First-principles data

IrCo₅Ni (Cmmm) ((100) plane strained biaxially by +2%) was studied in MACE-MPA-0 (machine-learned potential), where its average volume per atom equals 11.7 Å3/atom.

C₃H₉ClSi (P2₁/m) (applied [001]–[010] shear of +3.6%) was studied in rVV10, where its m_e* equals 0.53 m0.

Within SOGGA11, HfZrSnSe₆ (R3̄) (remark: doubtful: it includes the strain energy of another functional's geometry) is found to have a heat of formation of -1.01 eV/atom.

Within r2SCAN, SrGeN₂O₈ (C2/m) is found to have an average N-site bond length (4 nearest neighbors) of 1.387 angstrom.

ordered In₀.₅Ga₀.₅Se₀.₂₅Te₀.₇₅ (R3m) ((0001) plane strained biaxially by -3.6%) was studied in r2SCAN, where its average volume per atom equals 25.7 Å3/atom.

Within optB88-vdW, La₄SbP₂S (P2/m) (remark: doubtful: it includes the strain energy of another functional's geometry) is found to have a heat of formation of -1.76 eV/atom.

Within r2SCAN, ZrTa2Fe3 (P4/mmm) (spins alternating (110) planes) is found to have a magnetization M of 0.00 μB per atom.

LaCu2AsP (Cmcm) was studied in LDA, where its calculated band gap equals 0.00 eV.

Within r2SCAN, ordered Sr₀.₅Ca₀.₅Sn₀.₅Ge₀.₅Se₂ (P1̄) is found to have a m_e* of 0.45 m0.

Within MACE-MPA-0 (machine-learned potential), Cr2NiB2 (Immm) (remark: without LO-TO splitting) is found to have a highest phonon wavenumber at q = 0 (without LO–TO splitting) of 820 1/cm.

An ultrathin sheet of ordered GeSe₀.₅Te₀.₅ (biaxially strained in plane by +1.5%) was studied in N12-SX (remark: doubtful: it relaxed to a cell whose proportions differ from the given one's by over 8%), where its valence band maximum below the vacuum level equals 4.60 eV.

Within MACE-MPA-0 (machine-learned potential), Ba₂Pb₂As₂O (I4/mmm) is found to have a K_0 of 39 GPa.

C16H22Br6F2As2Sn (P-1) was studied in rVV10, where its average volume per atom equals 13.5 Å3/atom.

BaAgBiS₃ (P2₁/m) was studied in r2SCAN, where its average volume per atom equals 26.4 Å3/atom.

Within HSE06, ordered Pb₂MgSe₂.₅Te₀.₅ (P3̄m1) ((112̄0) plane strained biaxially by +2.4%) is found to have a lattice parameter a of 4.300 angstrom, a cell length c of 21.52 angstrom, a D_calc of 6.897 g cm⁻³, a mean NN distance of 2.966 angstrom, a shortest Se nearest-neighbour distance of 2.789 angstrom and a longest Se bond length in the first coordination shell of 3.160 angstrom.

Within PBEsol+D3, Xe (Fm3̄m) (at a pressure of 4 GPa) is found to have a reciprocal of the direction-averaged inverse hole effective mass of 0.727 m0.

Within r2SCAN, WCr2PtP (P4/mmm) is found to have a magnetization M of 0.00 μB per atom.

Nb₉Ir (C2/m) was studied in PBEsol+DMFT, where its largest long-lived d-shell local moment in the paramagnetic state equals 0.100 Bohr magnetons, its largest instantaneous d-shell magnetic moment equals 1.729 Bohr magnetons and its quasiparticle mass enhancement 1/Z equals 1.097.

In3Ga2AlP6 (Pm) was studied in PBEsol+D3, where its reciprocal of the direction-averaged inverse hole effective mass equals 0.211 m0.

Hf2NbWC4 (C2/m) was studied in LDA (VWN), where its calculated band gap equals 0.00 eV.

GaP (Pa-3) was studied in PBEsol (remark: doubtful: the gap is so narrow that the bands may be inverted), where its m_e* equals 0.04 m0. When GaP (F-43m) is measured, the electron mass is 0.25 m_e (n-type, cyclotron mass, B along [100], pulsed-field cyclotron resonance).

BaMgF₂ (R3̄m) was studied in PET-MAD-S 1.6 (machine-learned potential), where its K_0 equals 49 GPa.

Ag₃VO₄ (P4̄3m) was studied in r2SCAN, where its calculated E_g (direct) equals 1.394 eV.

Within HSE06, ordered Cd₀.₂₅Mg₀.₇₅S₀.₇₅Se₀.₂₅ (Pmm2) is found to have a calculated band gap of 3.45 eV.

Within PET-OMat-S (machine-learned potential), PtGe₃SSe₃ (Cm) is found to have a lowest Γ-point phonon frequency excluding acoustic modes (imaginary reported as negative) of 26.47 1/cm.

GdGa₂Sb (P4/mmm) was studied in SevenNet-l3i5 (machine-learned potential) (remark: without LO-TO splitting), where its highest phonon wavenumber at q = 0 (without LO–TO splitting) equals 113 1/cm.

Within LDA, Mo₁₀B₄AsP (I422) (-2% strain applied along the [100] axis) is found to have a D(E) averaged from about 0.4 eV below to about 0.4 eV above E_F of 0.652 states/eV per atom.

Within WC, Ta₂CrOs (P4/mmm) is found to have a D(E) averaged from about 0.2 eV below to about 0.2 eV above E_F of 0.385 states/eV per atom and a mean Fermi velocity ⟨v_F⟩ of 3.787 10⁵ m/s.

La₂SnI₂ (R3̄m) was studied in r²SCAN+D3(BJ), where its heat of formation equals -1.58 eV/atom.

Within r2SCAN, Mo₂S₃ (P2₁/m) (+1.5% strain applied along the [010] axis) is found to have a lattice parameter a of 6.126 angstrom, a lattice parameter b of 3.254 angstrom, a cell length c of 8.659 angstrom, a D_calc of 5.685 g cm⁻³, a mean NN distance of 2.383 angstrom and a shortest S nearest-neighbour distance of 2.321 angstrom. In experiments on unstrained Mo2S3 (P21/m), the density is 5.91 g/cm³ (288 K).

Within HSE06, LaCoAlGa (Cmc2₁) is found to have a heat of formation of -0.38 eV/atom.

Within MACE-MPA-0 (machine-learned potential), ScPbIO₆ (P312) is found to have a G_Hill of 37.84 GPa, a VRH Young's modulus of 98.54 GPa, a C11 of 164.4 GPa, a C12 of 87.66 GPa, a C13 of 42.93 GPa and a C33 of 106.5 GPa.